First-principles data

According to r2SCAN+rVV10, Mg₂ZrO₄ in #12 has a formation energy of -3.24 eV/atom.

At the MS0 level, SnO₂ in #62 (remark: doubtful: it includes the strain energy of another functional's geometry) shows a formation energy of -1.68 eV/atom. Experimentally, SnO2 (tetragonal, P42/mnm) has a formation enthalpy of -580.7 kJ/mol (298 K).